DFT results

According to DFT-PBE, Al7As4Sb3 in R3m (ε_biax = -1.5% in the (0001) plane) has a volume per atom of 25.7 Å³/atom.